Computed values

At the r2SCAN+D3(BJ) level, Au2AgIn2 [P3m1] (remark: doubtful: it includes the strain energy of another functional's geometry) shows a formation energy of 0.03 eV/atom. At the PBEsol level, Cs3NbO8 [I-42m] shows a lowest optical phonon at the zone centre (negative if imaginary) of 35.25 cm⁻¹, a mean electronic relative permittivity of 3.038, a long-wavelength refractive index (mean over directions) of 1.743 and a birefringence (extraordinary less ordinary index) of -0.001. According to revTPSS, HfPtS4 [P2/m] (-1.5% uniaxial strain along [001]) has a hole mass (harmonic mean over directions) of 0.523 m_e. At the GW (G₀W₀@PBE) level, SnSiC2 [P63mc] (-1.6% biaxial strain in the (0001) plane) shows a computed smallest direct gap of 2.791 eV.